Simulation summary

When F8OPSb (P21/c, No. 14) is calculated with r²SCAN+rVV10, the average Bader volume of Sb is 8.3 Å³, the average Bader volume of P is 2.5 Å³, the average Bader volume of O is 15.7 Å³ and the average Bader volume of F is 15.5 Å³.
When Cu4GaNi4 (I4/mmm, No. 139) is calculated with r²SCAN, the average Bader volume of Ni is 11.2 Å³, the average Bader volume of Cu is 11.0 Å³ and the average Bader volume of Ga is 11.7 Å³.
When BGaO3 (Pnma, No. 62) is calculated with r²SCAN, the average Bader volume of Ga is 6.9 Å³, the average Bader volume of B is 1.4 Å³ and the average Bader volume of O is 12.0 Å³.
When Au13Ga5 (Pm, No. 6) is calculated with r²SCAN, the average Bader volume of Au is 18.8 Å³ and the average Bader volume of Ga is 12.5 Å³.
We ran r²SCAN+rVV10 on C16H16O6 (P-1, No. 2) and found that its average Bader volume of C is 9.2 Å³, its average Bader volume of H is 6.2 Å³ and its average Bader volume of O is 14.4 Å³.
We ran r²SCAN on BFeRh2 (Pnma, No. 62) and found that its average Bader volume of Fe is 9.9 Å³, its average Bader volume of Rh is 15.2 Å³ and its average Bader volume of B is 7.2 Å³.
We ran r²SCAN on Co3Ga3V2 (Immm, No. 71) and found that its average Bader volume of V is 10.8 Å³, its average Bader volume of Co is 12.6 Å³ and its average Bader volume of Ga is 12.4 Å³.
When Y3O4Br (Cmcm) is calculated with r²SCAN, the average Bader volume of Y is 13.4 Å³, the average Bader volume of O is 15.8 Å³ and the average Bader volume of Br is 34.9 Å³.
When La3CmO7 (Cmcm, No. 63) is calculated with r²SCAN, the average Bader volume of La is 18.8 Å³, the average Bader volume of Cm is 15.2 Å³ and the average Bader volume of O is 15.1 Å³.
When CsLa2AgSe4 (Cmcm) is calculated with r²SCAN+rVV10, the average Bader volume of Cs is 36.2 Å³, the average Bader volume of Ag is 21.6 Å³, the average Bader volume of La is 22.5 Å³ and the average Bader volume of Se is 36.5 Å³.
We ran r²SCAN+rVV10 on C16H15N3O (P-1, No. 2) and found that its average Bader volume of C is 10.4 Å³, its average Bader volume of H is 5.7 Å³, its average Bader volume of O is 17.9 Å³ and its average Bader volume of N is 15.6 Å³.
We ran r²SCAN+rVV10 on Cl5FK6 (C2/m, No. 12) and found that its average Bader volume of K is 21.1 Å³, its average Bader volume of Cl is 37.8 Å³ and its average Bader volume of F is 22.2 Å³.
We ran r²SCAN on AsCaCo2N (Cmcm, No. 63) and found that its average Bader volume of Ca is 11.8 Å³, its average Bader volume of Co is 12.0 Å³, its average Bader volume of As is 19.0 Å³ and its average Bader volume of N is 13.2 Å³.
When AuNiO2 (P63/mmc, No. 194) is calculated with r²SCAN+U, the average Bader volume of Ni is 7.9 Å³, the average Bader volume of Au is 17.9 Å³ and the average Bader volume of O is 10.2 Å³.
We ran r²SCAN on Al3Pd2Zn (P4/mmm, No. 123) and found that its average Bader volume of Pd is 22.5 Å³, its average Bader volume of Zn is 16.3 Å³ and its average Bader volume of Al is 8.4 Å³.
When As3In4Se (I-42m, No. 121) is calculated with r²SCAN+rVV10, the average Bader volume of In is 24.9 Å³, the average Bader volume of As is 33.8 Å³ and the average Bader volume of Se is 35.4 Å³.
We ran r²SCAN on Y2Ir4SnGe3 (P-4m2) and found that its average Bader volume of Y is 15.2 Å³, its average Bader volume of Ir is 23.0 Å³, its average Bader volume of Sn is 17.2 Å³ and its average Bader volume of Ge is 14.9 Å³.
When CrO5V (Pnma, No. 62) is calculated with r²SCAN+U, the average Bader volume of Cr is 7.2 Å³, the average Bader volume of V is 7.1 Å³ and the average Bader volume of O is 15.6 Å³.
When SrAu2Sn2 (P21/m) is calculated with r²SCAN, the average Bader volume of Sr is 20.4 Å³, the average Bader volume of Au is 28.2 Å³ and the average Bader volume of Sn is 24.6 Å³.
We ran r²SCAN on Au17Ca2 (R-3m, No. 166) and found that its average Bader volume of Ca is 14.6 Å³ and its average Bader volume of Au is 20.2 Å³.
When O11P3V2 (P-1, No. 2) is calculated with r²SCAN+U, the average Bader volume of V is 7.4 Å³, the average Bader volume of P is 2.8 Å³ and the average Bader volume of O is 15.0 Å³.
When Cu3HfSe4 (P-43m, No. 215) is calculated with r²SCAN, the average Bader volume of Cu is 15.4 Å³, the average Bader volume of Hf is 13.6 Å³ and the average Bader volume of Se is 31.1 Å³.
We ran r²SCAN on SrY2Ag2 (P4/mbm) and found that its average Bader volume of Sr is 23.7 Å³, its average Bader volume of Y is 22.0 Å³ and its average Bader volume of Ag is 37.3 Å³.
When Zn2TeSe (P-4m2) is calculated with r²SCAN+rVV10, the average Bader volume of Zn is 15.7 Å³, the average Bader volume of Te is 38.0 Å³ and the average Bader volume of Se is 31.5 Å³.
When BPt6 (C2/c, No. 15) is calculated with r²SCAN, the average Bader volume of Pt is 16.0 Å³ and the average Bader volume of B is 4.7 Å³.
When Bi3PtSr3 (C2/m, No. 12) is calculated with r²SCAN+rVV10, the average Bader volume of Sr is 21.3 Å³, the average Bader volume of Pt is 31.0 Å³ and the average Bader volume of Bi is 42.7 Å³.
We ran r²SCAN+rVV10 on Ba3S6ScY (R-3c, No. 167) and found that its average Bader volume of Ba is 26.3 Å³, its average Bader volume of Y is 15.4 Å³, its average Bader volume of Sc is 9.9 Å³ and its average Bader volume of S is 30.9 Å³.
When Bi2CaMg (P4/nmm, No. 129) is calculated with r²SCAN+rVV10, the average Bader volume of Ca is 16.0 Å³, the average Bader volume of Mg is 7.9 Å³ and the average Bader volume of Bi is 46.9 Å³.
When Hg2NaO4Os (I-4m2, No. 119) is calculated with r²SCAN+rVV10, the average Bader volume of Na is 8.9 Å³, the average Bader volume of Hg is 42.0 Å³, the average Bader volume of Os is 12.9 Å³ and the average Bader volume of O is 18.4 Å³.
We ran r²SCAN on FeSi3V12 (Pmmm, No. 47) and found that its average Bader volume of V is 11.2 Å³, its average Bader volume of Fe is 15.9 Å³ and its average Bader volume of Si is 17.5 Å³.
We ran r²SCAN+rVV10 on rock-salt EuTe (Fm-3m) and found that its average Bader volume of Eu is 21.9 Å³ and its average Bader volume of Te is 47.0 Å³.
When NaPbI3 (R3c) is calculated with r²SCAN+rVV10, the average Bader volume of Na is 10.1 Å³, the average Bader volume of Pb is 27.1 Å³ and the average Bader volume of I is 53.4 Å³.